r2SCAN+rVV10 gives diamond(100)-(2×1), with one H on each dimer atom, after replacing 15.8 H per nm² by Br (surface area of 1.01 nm² per cell) (remark: a rebuilt layer, which a real surface needn't reach; from a provisional projection) a back-bond strength as mean ICOHP before modification, C–C bonds that stay intact at surface C bonding to 1 added Br of -10.30 eV and a final-state average ICOHP of the unbroken back bonds to C of surface C atoms having 1 added Br neighbours of -11.54 eV.